Calculated properties

According to DD-PBE0 on HSE06 geometries, a La dopant on a Zr site complexed with a N dopant on an O site in baddeleyite (zirconium dioxide) (charge +3, spin 1/2, on the O site with 3 Zr at a mean 2.09 Å, about C1 symmetry, nucleus: Zr with 7 O at 2.02 to 2.30 Å and 1 N at 2.58 Å, 2.58 Å from the atom with the most spin) (remark: the sign means little, as η is near 1) has a C$_{Q}$(⁹¹Zr) of -36.8 MHz.

At the HSE06 level, a W dopant on a Hf site in HZO (Pc) (polar orthorhombic phase, Hf and Zr in alternate (001) planes, charge -2, spin 1, about C1 symmetry, nucleus: Zr with 7 O at 2.06 to 2.33 Å and 1 W at 2.87 Å, 2.87 Å from the atom with the most spin) (remark: not checked against measurements; this charge is never the stable one) shows a C$_{Q}$(⁹¹Zr) of 28.0 MHz and an EFG asymmetry parameter η of 0.36.

At the HSE06 level, a Zr dopant on an Al site complexed with a vacancy on the N sublattice in wurtzite aluminum nitride (charge +1, spin 1/2, about Cs symmetry, nucleus: Zr with 4 N at 2.04 to 2.79 Å, part of the defect and with the most spin) (remark: not checked against measurements) shows a C$_{Q}$(⁹¹Zr) of -28.4 MHz and an EFG asymmetry parameter η of 0.60.